DFT results

rock-salt BaSe in Fm-3m, v_{Ba}, Δμ at the growth limit of lowest defect ΔHf by r2SCAN+rVV10 with HSE06 band edges -> formation energy with Fermi level in mid gap 1.51 eV
ordered Cd0.25Zn0.75S in P-43m, In_{Cd}, Δμ at the growth limit of lowest defect ΔHf by r2SCAN with HSE06 band edges (remark: further charges may be stable) -> formation energy with Fermi level in mid gap -0.28 eV